Simulation summary

With r2SCAN, we obtain for silicon at the Σ9 (221)[1-10] symmetric tilt grain boundary in fcc rhodium (X_Rh substitutional at the GB, distance to GB plane 2.4 Å, one X atom per 0.87 nm²) (remark: this method missed its lab check) a segregation energy from a substitutional site in bulk Rh (negative if bound) of -0.01 eV.